HfNb₂VC₄(100) surface (I4/mmm), 6.6 Å thin film by DFT-r2SCAN → D(E) averaged from about 0.2 eV below to about 0.2 eV above EF 0.383 states/eV per atom
Ba3Mn2S6 (Fmmm) by GAM → D(E) averaged from about 0.4 eV below to about 0.4 eV above EF 0.343 states/eV per atom, spin polarization ratio near the Fermi energy 76.38 %, highest spin magnetic moment among all atomic sites 3.838 μB